Calculated properties

formula, system, method, remark, ⁷⁵As nuclear quadrupole coupling constant [MHz], quadrupolar asymmetry parameter ηQ, net unpaired spin inside the atomic Voronoi polyhedron [electrons], net s-electron spin within the atom's projector augmented-wave sphere [electrons], site-projected net spin of p character (PAW sphere) [electrons], integrated d spin density inside the atomic PAW sphere [electrons]
zinc blende AsGa, "Pt-for-Ga substitution, charge +1, spin 1, about Cs symmetry, nucleus: As with 1 Pt at 2.43 Å and 3 Ga at 2.46 to 2.50 Å, 2.43 Å from the atom with the most spin, mean of 2 alike", HSE06, the ground state is unsure; sensitive to the k-mesh, 55.0, 0.22, 0.195, 0.005, 0.093, 0.003